Computed values

compound, space group, theory, remark, energy of formation [eV/atom]
rhombohedral AlSBr, "R3m, #160", r2SCAN+D3(BJ), -, -1.36
rhombohedral InRhF₆, "R-3, #148", GGA-PBEsol, -, -1.99
tetragonal BaLa₅S₈, "I-4, #82", BLYP, doubtful: it includes the strain energy of another functional's geometry, -2.23
Mo4Ru5Ag, C2/m, GGA-PBEsol, -, 0.14
tetragonal Rh₅GaP, "P4/mmm, #123", r2SCAN+rVV10, -, -0.46
Mn2Fe5Pt, P4mm, GGA-PBEsol, -, 0.03
monoclinic Ti₅CrN₆, "C2/m, #12", r²SCAN, not the ground state; doubtful: it includes the strain energy of another functional's geometry, -1.75
rhombohedral Ga₄BP₅, "R3m, #160", PET-OMat-S (machine-learned potential), -, -0.27
rhombohedral Mn₂ZnC, "R-3m, #166", RPA@PBEsol, doubtful: it includes the strain energy of another functional's geometry, -0.07
MnPd3Zn4, P4/mmm, GGA-PBEsol, -, -0.38
trigonal HfAlCN, "P3m1, #156", GGA-PBEsol, -, -0.55
Ba2Zr2N5, P4/mmm, GGA-PBEsol, -, -0.90